DFT results

[transition-state theory on rev-vdW-DF2//r²SCAN+rVV10] bare Ru(0001), reaction Ru(tmm)(CO)3 → C7H5O3Ru* + H* (by C-H scission; Ru(tmm)(CO)3 = tricarbonyl(trimethylenemethane)ruthenium) at a full inhibitor layer of pivalic acid (bound by tBuCOOH → C5H9O2* + ½ H2; 3.8 per nm²), 1.57 nm² cell, gas at 10 Pa (remark: not checked against measurements; assumes that the H is carried off; from a constrained structure, not a true saddle; the inhibitors move aside, over an unknown barrier; the top may be a constrained point on the way into the layer; with estimated vibrations): log₁₀ of the net reaction rate per surface site (s⁻¹) at 150 °C, side reactions ignored = -19.8, log₁₀ of the net reaction rate per surface site (s⁻¹) at 250 °C, side reactions ignored = -16.3, log₁₀ of the net reaction rate per surface site (s⁻¹) at 350 °C, side reactions ignored = -13.9
[transition-state theory on optB88-vdW//r²SCAN+rVV10] bare (110) face of tungsten, reaction HfCp(NMe2)3 → Hf(C5H5)(NMe2)2* + NMe2* (HfCp(NMe2)3 = (cyclopentadienyl)tris(dimethylamido)hafnium) at a full inhibitor layer of ethanol (bound by EtOH → C2H5O* + ½ H2; 6.7 per nm²), 1.48 nm² cell, gas at 10 Pa (remark: not checked against measurements; from a constrained structure, not a true saddle; the final products' energy is unknown; the inhibitors move aside, over an unknown barrier; with estimated vibrations): log₁₀ of the net reaction rate per surface site (s⁻¹) at 150 °C, side reactions ignored = -59.9, log₁₀ of the net reaction rate per surface site (s⁻¹) at 250 °C, side reactions ignored = -49.8, log₁₀ of the net reaction rate per surface site (s⁻¹) at 350 °C, side reactions ignored = -43.0
[transition-state theory on optB88-vdW//r²SCAN+rVV10] NH₂/NH-terminated amorphous Si₃N₄ (4.3 NH₂/nm², 4.3 NH/nm²), reaction RuO4 → RuO4* (in which the surface's Si-N bond parts) at a full inhibitor layer of CF3COOH (bound by CF3COOH + NH2* → C2O2F3* + NH3; 3.4 per nm²), less one molecule per cell,, 1.16 nm² cell, gas at 10 Pa (remark: not checked against measurements; a lower path may exist; a structure isn't fully relaxed; from a constrained structure, not a true saddle; its edge-sharing tetrahedra may be unusually reactive; one patch of a glass that a learned potential made; the final products' energy is unknown; the slab has a lower form; with estimated vibrations): log₁₀ of the net reaction rate per surface site (s⁻¹) at 150 °C, side reactions ignored = -49.2, log₁₀ of the net reaction rate per surface site (s⁻¹) at 250 °C, side reactions ignored = -39.7, log₁₀ of the net reaction rate per surface site (s⁻¹) at 350 °C, side reactions ignored = -33.1
[transition-state theory on r²SCAN+rVV10] amorphous HfO2 with 6.7 OH per nm², reaction OH* + EtSH → SEt* + H2O (EtSH = ethanethiol), 1.19 nm² cell, gas at 10 Pa (remark: this method missed its lab check on sticking probabilities; an approximate top, which may be no true saddle; one patch of a glass that a learned potential made): log₁₀ of the net reaction rate per surface site (s⁻¹) at 150 °C, side reactions ignored = 1.5, log₁₀ of the net reaction rate per surface site (s⁻¹) at 250 °C, side reactions ignored = 1.9, log₁₀ of the net reaction rate per surface site (s⁻¹) at 350 °C, side reactions ignored = 2.2, log₁₀ of the net reaction rate per surface site (s⁻¹) at 450 °C, side reactions ignored = 2.4
[transition-state theory on ωB97M-V//r²SCAN+rVV10] amorphous MoO3 with 4.1 OH per nm² (a model of molybdenum's native oxide), reaction HfCl4 → HfCl3* + Cl*, 1.46 nm² cell, gas at 10 Pa (remark: r2SCAN+rVV10 missed its lab check on sticking probabilities; an upper limit; from a constrained structure, not a true saddle; one patch of a glass that a learned potential made; other bonds change too; the product can fall back, so it assumes a further step that takes 1 s; with estimated vibrations): log₁₀ of the net reaction rate per surface site (s⁻¹) at 150 °C, side reactions ignored = -2.5, log₁₀ of the net reaction rate per surface site (s⁻¹) at 250 °C, side reactions ignored = -4.6, log₁₀ of the net reaction rate per surface site (s⁻¹) at 350 °C, side reactions ignored = -6.1, log₁₀ of the net reaction rate per surface site (s⁻¹) at 450 °C, side reactions ignored = -7.2
[transition-state theory on HSE06-D3(BJ)//r²SCAN+rVV10] amorphous SiO2 with 4.1 OH per nm², reaction O-H* + MoO2Cl2 → O-MoO2Cl* + HCl at a full inhibitor layer of methanesulfonic acid (bound by MeSO3H + OH* → CH3SO3* + H2O; 3.4 per nm²), 1.45 nm² cell, gas at 10 Pa (remark: not checked against measurements; one patch of a glass that a learned potential made; the slab has a lower form; with estimated vibrations): log₁₀ of the net reaction rate per surface site (s⁻¹) at 250 °C, side reactions ignored = -15.5, log₁₀ of the net reaction rate per surface site (s⁻¹) at 400 °C, side reactions ignored = -12.1, log₁₀ of the net reaction rate per surface site (s⁻¹) at 550 °C, side reactions ignored = -9.9
[transition-state theory on HSE06-D3(BJ)//r²SCAN+rVV10] Cu₂O(100) with 5.6 bridging OH/nm² (model of native copper oxide), reaction C4H12NOSi* + H2 → C4H13NOSi + H* at a full inhibitor layer of bis(dimethylamino)dimethylsilane (bound by SiMe2(NMe2)2 + H* → SiC4H12N* + C2H7N; 1.4 per nm²), 1.43 nm² cell, gas at 10 Pa (remark: r2SCAN+rVV10 missed its lab check on layers' densities and losses): log₁₀ of the net reaction rate per surface site (s⁻¹) at 150 °C, side reactions ignored = -8.9, log₁₀ of the net reaction rate per surface site (s⁻¹) at 250 °C, side reactions ignored = -6.7, log₁₀ of the net reaction rate per surface site (s⁻¹) at 350 °C, side reactions ignored = -5.2, log₁₀ of the net reaction rate per surface site (s⁻¹) at 450 °C, side reactions ignored = -4.1
[transition-state theory on HSE06-D3(BJ)//r²SCAN+rVV10] non-crystalline TiO₂ with 4.1 surface OH groups per square nanometer, reaction MoO2Cl2 → MoO2Cl* + Cl*, 1.46 nm² cell, gas at 10 Pa (remark: r2SCAN+rVV10 missed its lab check on sticking probabilities; one patch of a glass that a learned potential made; the product can fall back, so it assumes a further step that takes 1 s; with estimated vibrations): log₁₀ of the net reaction rate per surface site (s⁻¹) at 150 °C, side reactions ignored = -3.4, log₁₀ of the net reaction rate per surface site (s⁻¹) at 250 °C, side reactions ignored = -4.4, log₁₀ of the net reaction rate per surface site (s⁻¹) at 350 °C, side reactions ignored = -5.9, log₁₀ of the net reaction rate per surface site (s⁻¹) at 450 °C, side reactions ignored = -7.0
[transition-state theory on rev-vdW-DF2//r²SCAN+rVV10] bare Cu(111), reaction [C4H6O2]H* + RuO4 → [C4H6O2]ORuO2(OH)* at a full inhibitor layer of butanoic acid (bound by nPrCOOH → C4H7O2* + ½ H2; 6.1 per nm²), 1.48 nm² cell, gas at 10 Pa (remark: not checked against measurements; an unconfirmed saddle; the adsorbed precursor is ionized, so this holds only at about one per cell; with estimated vibrations): log₁₀ of the net reaction rate per surface site (s⁻¹) at 150 °C, side reactions ignored = -7.8, log₁₀ of the net reaction rate per surface site (s⁻¹) at 250 °C, side reactions ignored = -6.3, log₁₀ of the net reaction rate per surface site (s⁻¹) at 350 °C, side reactions ignored = -5.3
[transition-state theory on rev-vdW-DF2//r²SCAN+rVV10] clean TiN (100) facet, reaction [C5H9O2]* + MoCl5 → Cl* + [C5H9O2]MoCl4* at a full inhibitor layer of pivalic acid (bound by tBuCOOH → C5H9O2* + ½ H2; 3.9 per nm²), less one molecule per cell,, 1.78 nm² cell, gas at 10 Pa (remark: not checked against measurements; each molecule is taken to wait as the bound ion; from a constrained structure, not a true saddle; the adsorbed precursor is ionized, so this holds only at about one per cell; the final products' energy is unknown; with estimated vibrations): log₁₀ of the net reaction rate per surface site (s⁻¹) at 250 °C, side reactions ignored = -19.2, log₁₀ of the net reaction rate per surface site (s⁻¹) at 400 °C, side reactions ignored = -15.4, log₁₀ of the net reaction rate per surface site (s⁻¹) at 550 °C, side reactions ignored = -13.0
[transition-state theory on optB88-vdW//r²SCAN+rVV10] clean C54-TiSi₂(001) surface, reaction MoO2(acac)2 → MoO(acac)2* + O* (with further changes of bonds; MoO2(acac)2 = bis(acetylacetonato)dioxomolybdenum), 1.57 nm² cell, gas at 10 Pa (remark: r2SCAN+rVV10 missed its lab check on sticking probabilities; a higher saddle may lie on the way; includes a rearrangement of the surface; its electronic state is in doubt; other bonds change too; the slab has a lower form): log₁₀ of the net reaction rate per surface site (s⁻¹) at 150 °C, side reactions ignored = 4.2, log₁₀ of the net reaction rate per surface site (s⁻¹) at 250 °C, side reactions ignored = 4.1, log₁₀ of the net reaction rate per surface site (s⁻¹) at 350 °C, side reactions ignored = 4.1, log₁₀ of the net reaction rate per surface site (s⁻¹) at 450 °C, side reactions ignored = 4.0
[transition-state theory on r²SCAN+rVV10] bare (110) face of molybdenum, reaction Mo(NMe2)4 → Mo(NMe2)3* + NMe2* (Mo(NMe2)4 = tetrakis(dimethylamido)molybdenum) at a full inhibitor layer of aniline (bound by aniline → C6H6N* + ½ H2; 2.6 per nm²), less one molecule per cell,, 1.54 nm² cell, gas at 10 Pa (remark: not checked against measurements; an unconfirmed saddle; its electronic state is in doubt; the product can fall back, so it assumes a further step that takes 1 s; with estimated vibrations): log₁₀ of the net reaction rate per surface site (s⁻¹) at 150 °C, side reactions ignored = -8.7, log₁₀ of the net reaction rate per surface site (s⁻¹) at 250 °C, side reactions ignored = -10.3, log₁₀ of the net reaction rate per surface site (s⁻¹) at 350 °C, side reactions ignored = -11.4
[transition-state theory on HSE06-D3(BJ)//r²SCAN+rVV10] non-crystalline Al₂O₃ with 7.2 surface OH groups per square nanometer, reaction O-H* + Zr(NMe2)4 → O-Zr(NMe2)3* + HNMe2 (Zr(NMe2)4 = tetrakis(dimethylamido)zirconium), 1.11 nm² cell, gas at 10 Pa (remark: r2SCAN+rVV10 missed its lab check on sticking probabilities; crowded by its periodic images; includes a surface proton's move; one patch of a glass that a learned potential made; the slab has a lower form): log₁₀ of the net reaction rate per surface site (s⁻¹) at 150 °C, side reactions ignored = 4.2, log₁₀ of the net reaction rate per surface site (s⁻¹) at 250 °C, side reactions ignored = 4.1, log₁₀ of the net reaction rate per surface site (s⁻¹) at 350 °C, side reactions ignored = 4.1, log₁₀ of the net reaction rate per surface site (s⁻¹) at 450 °C, side reactions ignored = 4.0